Computed values

r2SCAN+rVV10 predicts that LaTiAs2 (lanthanum titanium arsenide) (P2_1/m) has an atomic volume of 24.4 Å^3/atom.

r2SCAN+rVV10 gives AgCu2AsO4 (C2/c) a ρ of 6.19 g/cm3, an energy relative to competing phases of 66 meV/atom and a cohesive energy of 4.08 eV per atom.

r2SCAN+U+rVV10 gives Fe3(PO4)(OH)6·3H2O (C2/m) a ρ of 2.75 g/cm3 and an energy relative to competing phases of 37 meV/atom.

r²SCAN gives Sr2Ga2Te5 (strontium gallium telluride) (Pbca) a ΔHf of -1.04 eV per atom.

r²SCAN predicts that CuAsTe(010) surface (Pnma) has a surface energy σ of 0.39 J/m2.

r²SCAN gives Ti4O3N2 (C2/m) an atomic volume of 9.9 Å^3/atom.

r2SCAN+rVV10 gives ScVTe2 (scandium vanadium telluride) (P-3m1) a ρ of 6.07 g/cm3, an energy relative to competing phases of 80 meV/atom, a cohesive energy of 4.52 eV per atom and an electronic density of states at the Fermi level N(EF) of 0.60 per eV per atom.

r2SCAN+U predicts that GaRhO3 (R-3) (no spin) has a ΔHf of -1.52 eV per atom.

r²SCAN gives MgSi5 (magnesium silicide) (P-3m1) an atomic volume of 19.7 Å^3/atom.

r²SCAN predicts that ScFe10Co5Be32 (F-43m) has an atomic volume of 8.8 Å^3/atom.

r2SCAN+rVV10 predicts that Cr2IrSe5 (P2/c) has a calculated Eg of 0.00 eV.

r²SCAN predicts that Mn3P (I4/mmm) has a ΔHf of -0.25 eV per atom.

Experiment gives InSb (cubic, F-43m) a band gap of 0.18 eV (300 K). r2SCAN+rVV10 predicts that InSb (indium antimonide) (P4_2/mnm) has a calculated minimum vertical gap between the valence and conduction bands of 0.18 eV.

r2SCAN+rVV10 gives CoNi2Zn2P2S2 (P3m1) a calculated Eg of 0.00 eV.

r²SCAN predicts that Co3Ni4 intermetallic (I4/mmm) has a magnetization M of 1.19 Bohr magnetons per atom.

r²SCAN predicts that the (001) surface of La2Fe3O7 (P21) has a surface energy σ of 0.95 J/m2.

r2SCAN+rVV10 gives Sn2TaO6 (tin tantalum oxide) (P-3) a magnetization M of 0.00 Bohr magnetons per atom.

r²SCAN gives CaLa2Fe3Ru3Ge6 (I-4m2) a ΔHf of -0.52 eV per atom.

GGA-PBEsol predicts that the (10-1) face of VCo3Pd2 intermetallic (C2/m) has a surface energy σ of 2.03 J/m2.

r2SCAN+rVV10 gives Si2CO6 (Ima2) a magnetization M of 0.00 Bohr magnetons per atom.

r2SCAN+rVV10 gives LaPtPO (I4/mmm) a ρ of 9.11 g/cm3, an energy relative to competing phases of 51 meV/atom, a cohesive energy of 6.33 eV per atom and an electronic density of states at the Fermi level N(EF) of 0.35 per eV per atom.

r²SCAN gives Fe2Pd3 intermetallic (Cmcm) a magnetic polarization (J = μ_0M) from r2SCAN of 1.23 T, a μ0H_a (r2SCAN, self-consistent) of 1.4 T, an upper bound on (BH)_max from self-consistent r2SCAN of 302 kJ/m³ and a dimensionless magnetic hardness calculated self-consistently with r²SCAN of 0.75.

OFR2 predicts that MnFeCo2 intermetallic (Fm-3m) has a ρ of 8.43 g/cm3 and an electronic density of states at the Fermi level N(EF) of 0.44 per eV per atom.

r²SCAN predicts that Ta7Si (tantalum silicide) (P2/m) has an atomic volume of 17.4 Å^3/atom.

r²SCAN predicts that Li3BP2O8 (P-1) has a calculated Eg of 7.09 eV.

r2SCAN+rVV10 gives Hg2ZnO3 (mercury zinc oxide) (Cc) a magnetization M of 0.00 Bohr magnetons per atom.

r²SCAN predicts that Mn2Co4SiAs (P2_1/m) has a ΔHf of -0.13 eV per atom.

r²SCAN predicts that NbFe12Co3Be32 intermetallic (I-4m2) has a ΔHf of -0.22 eV per atom.

HSE predicts that Na2SnOsO6 (sodium tin osmium oxide) (P-1) has a calculated minimum vertical gap between the valence and conduction bands of 2.06 eV.

r2SCAN+U predicts that CoPdZrO6 (cobalt palladium zirconium oxide) (P-31m) has a max. atomic moment of 0.87 μB, a volume magnetization μ0M of 0.00 T and a min(E_non-FM) − EFM of -4 meV per magnetic atom.

r2SCAN+rVV10 gives Cu2SnO5 (copper tin oxide) (P2/c) a calculated minimum vertical gap between the valence and conduction bands of 0.18 eV.

r2SCAN+rVV10 predicts that RhGa3P2 (rhodium gallium phosphide) (Cm) has an atomic volume of 18.0 Å^3/atom.